{"compound": "boron nitride", "space_group": "F-43m, #216", "system": "boron interstitial, charge 0, spin 1/2, about C2v symmetry, nucleus: B with 4 N at 1.43 to 1.60 Å, 1.43 Å from the atom with the most spin, mean of 2 alike", "method": "r²SCAN on HSE06 geometries", "remark": "in a test radical the isotropic part was over 25% off the all-electron value", "isotropic ¹¹B hyperfine coupling constant [MHz]": -15.4, "b(¹¹B) (A∥ = a + 2b) [MHz]": 2.28}